Zr2Hf2CoIrSi4 in C222, fixed Zr2Ta2CoIrSi4 cell / DFT-PBEsol / total magnetic moment per atom 0.09 μ_B/atom
TbOs2Si2 in I4/mmm / DFT-HSE06 / total magnetic moment per atom 0.00 μ_B/atom
MnCu5 in Cmmm / DFT-HSE06 / total magnetic moment per atom 0.75 μ_B/atom
HfCrSi2C4 in P3m1, fixed HfMoSi2C4 cell / WC / total magnetic moment per atom 0.23 μ_B/atom